Calculated properties

formula, space group, functional, result, measured
Zn(IO3)2, P21, r2SCAN shifted to the HSE06 gap, real part of the refractive index for E ∥ b at 589 nm 1.91; refractive index at 589 nm in a direction 18° from the a axis 2.11; principal refractive index at 589 nm (axis inclined 18° to c) 2.12, -
adamite (Zn2(AsO4)(OH)), -, r2SCAN shifted to the HSE06 gap, "refractive index na at 589 nm 1.73; real part of the refractive index for E ∥ b at 589 nm 1.76; n (E ∥ c, λ = 589 nm) 1.74", "refractive index 1.742 (adamite, at 589 nm, biaxial crystal)"
SrCr(PO4)2, C2/m, r2SCAN+U shifted to the HSE06 gap, refractive index at 589 nm in a direction 35° from the a axis 1.78; principal refractive index at 589 nm (axis inclined 40° to c) 2.11; real part of the refractive index for E ∥ b at 589 nm 2.17, -
Cs3LaCe2Te6, C2/m, r2SCAN+rVV10 shifted to the HSE06 gap, "n(589 nm, E ⊥ ab) 2.27; refractive index na at 589 nm 2.39; real part of the refractive index for E ∥ b at 589 nm 2.39", -
triclinic Na2BaUF8, #1, r2SCAN+U shifted to the HSE06 gap, "refractive index at 589 nm in a direction 5° from the a axis 1.47; principal refractive index at 589 nm (12° from b) 1.49; n(589 nm, E ⊥ ab) 1.50", -
monoclinic K2NiSnO4, #5, r2SCAN+U shifted to the HSE06 gap, real part of the refractive index for E ∥ b at 589 nm 1.83; refractive index at 589 nm in a direction 7° from the a axis 1.84; refractive index at 589 nm nearly normal to the ab plane 1.91, -
monoclinic Rb3NpF6, #5, r2SCAN shifted to the HSE06 gap, "n(589 nm, E ⊥ ab) 1.47; real part of the refractive index for E ∥ b at 589 nm 1.47; refractive index na at 589 nm 1.49", -
rhombohedral barium hexafluoroplumbate, #148, r2SCAN shifted to the HSE06 gap, "refractive index perpendicular to the c axis at 589 nm 1.60; n (E ∥ c, λ = 589 nm) 1.65", -
orthorhombic Mg3CdO4, #31, r2SCAN shifted to the HSE06 gap, "refractive index na at 589 nm 1.79; real part of the refractive index for E ∥ b at 589 nm 1.79; n (E ∥ c, λ = 589 nm) 1.81", -
triclinic C22H28MnN6O10S2, #2, r2SCAN+rVV10 shifted to the HSE06 gap, refractive index at 589 nm in a direction 39° from the a axis 1.53; principal refractive index at 589 nm (28° from b) 1.80; refractive index at 589 nm in a direction 51° from the a axis 1.91, -
rhombohedral platinum(IV) sulfide, #166, r2SCAN+rVV10 shifted to the HSE06 gap, "refractive index perpendicular to the c axis at 589 nm 5.06; n (E ∥ c, λ = 589 nm) 4.09", -
ZnCo2SbO6, P1, r2SCAN+U shifted to the HSE06 gap, principal refractive index at 589 nm (61° from b) 2.01; principal refractive index at 589 nm (axis inclined 21° to c) 2.28; refractive index at 589 nm in a direction 26° from the a axis 2.38, -
rhombohedral La2NiOsO6, #148, r2SCAN+U shifted to the HSE06 gap, "refractive index perpendicular to the c axis at 589 nm 2.19; n (E ∥ c, λ = 589 nm) 2.21", -
rhombohedral silver chromium disulfide, #166, r2SCAN shifted to the HSE06 gap, "refractive index perpendicular to the c axis at 589 nm 3.14; n (E ∥ c, λ = 589 nm) 3.18", -
monoclinic Na3Ni(AsO4)(CO3), #11, r2SCAN+U shifted to the HSE06 gap, real part of the refractive index for E ∥ b at 589 nm 1.62; refractive index nearly perpendicular to (100) at a wavelength of 589 nm 1.66; principal refractive index at 589 nm (axis inclined 5° to c) 1.70, -
monoclinic trirutile CrTa2O6, -, r2SCAN+U shifted to the HSE06 gap, "real part of the refractive index for E ∥ b at 589 nm 0.99; refractive index na at 589 nm 1.06; n(589 nm, E ⊥ ab) 2.68", -